Computed values

According to r2SCAN meta-GGA, Tl2MnBr4Cl2 (I4/mmm) (remark: doubtful: the cell and its end members may not have kept one structure) has a ΔH_mix relative to Tl2MnBr6 (Fm-3m) and Tl2MnCl6 (Fm-3m) of 0.037 meV per atom.